Simulation summary

| Compound | System | Method | Remark | Equilibrium charge state for E_F = E_VBM of a-HfO2 [e] | q(E_F = E_CBM), a-HfO2 [e] |
|---|---|---|---|---|---|
| regular O atom (as a self-trapping site) near the interface of amorphous HfO2 on amorphous SiO2 | 1.1 Å into the amorphous HfO2 from interface 1, at a site bonded to 2 Hf | HSE06 | one site in one model; shallow levels aren't counted | 2 | 0.00 |